Simulation summary

formula & symmetry & functional & remark & net spin moment [μ_B/atom] \\
\hline
Sr2TeS & R-3m & r2SCANh & - & 0.00 \\
BaThS3 & Cmcm & DFT (r2SCAN) & - & 0.00 \\
PdZn15Sn16As8P24 & P1 & r2SCANh & the magnetic order is undecided & 0.03 \\
AgHg2AuSiSeS4 & P21 & DFT (r2SCAN) & - & 0.00 \\
VTc2Sb & Fm-3m & r2SCAN+rVV10 & - & 0.00 \\
Mg24Zn7TiS32 & Pm-3m & DFT-PBEsol & the magnetic order is undecided & 0.02 \\
GdBi30CrSe40S8 & P1 & r2SCAN+rVV10 & the magnetic order is undecided & 0.12 \\
TiNi12In2Ga13 & F-43m & r2SCAN+rVV10 & - & 0.00 \\
Bi2Se & P-3m1 & r2SCAN+D4 & - & 0.00 \\
Cr4C3 & C2/m & DFT-PBEsol & - & 0.00 \\
olivine-type Mn2GeTe4 & - & r2SCAN+rVV10 & - & 0.00 \\
BeAl10Si5C4N12 & P3m1 & hybrid DFT (HSE06) & - & 0.00 \\
FeB4O7 & Fdd2 & r2SCAN+U & the magnetic order is undecided & 0.33 \\
MgCo2Al6O12 & I41/amd & r2SCAN+U+rVV10 & - & 0.00 \\
Sc5Hf6N12 & C2/m & DFT (r2SCAN) & - & 0.00 \\
Ra5Hg3Sb & Cmcm & r2SCAN+D4 & - & 0.00 \\
Cu7CoW8O32 & P1 & DFT (r2SCAN) & - & 0.00 \\
bismuth orthovanadate & P-4 & DFT (r2SCAN) & - & 0.00 \\
Li5AlF8 & P63mc & DFT (r2SCAN) & - & 0.00 \\
Hf2Zr5B4N4 & R-3m & DFT (r2SCAN) & - & 0.00 \\
Sc5Si4N5 & P4/mmm & DFT (r2SCAN) & - & 0.00 \\
CsBa2Ta2O6(BO3) & Pmc21 & DFT (r2SCAN) & - & 0.00 \\
Mg11Ga18S36 & P1 & hybrid DFT (HSE06) & - & 0.00 \\
Ni3Si & P63/mmc & DFT (r2SCAN) & - & 0.00 \\